DFT results

The band of the In-O stretch of OH bonded to Ga and In (mixed with the Ga-O stretch of OH bonded to Ga and In; one mode per cell) at the reacting site before the step O-H* + O-AlMe2* → (O)2AlMe* + CH4 (earlier: AlMe3 monomer binds at O-H and loses Me as CH4) on a-InGaZnO4 terminated by OH at an areal density of 6.9 nm⁻² (1.2 nm² supercell) was studied in rev-vdW-DF2 (remark: not checked against measurements; one small patch, and a learned potential made the glass; less sure, as it couples to atoms that were held), where its surface-normal component of the infrared intensity per cell equals 2.2 km/mol.
Within ωB97X-D3(BJ), the gas-phase silylation reaction ScBr3 + Si2Cl6 → Sc(SiCl3)Br2 + SiBrCl3 (remark: an atom bridges the metal and another atom in the product) is found to have a reaction entropy ΔSr (298 K, 1 bar) of 18.8 J/(mol K) and a reaction zero-point energy change ΔE_ZPE of -1.2 kJ/mol.